Task: estimate the HSE result for the lithium calcium germanide Li2CaGe in Fm-3m.
Answer: calculated largest energy gap near the Fermi level 0.349 eV and calculated E_gap (HOMO-LUMO) 0.349 eV

Task: estimate the r2SCAN+rVV10 result for the silver copper iron oxide AgCuFe2O4 in P-6m2.
Answer: calculated largest energy gap near the Fermi level 0.520 eV and calculated E_gap (HOMO-LUMO) 0.520 eV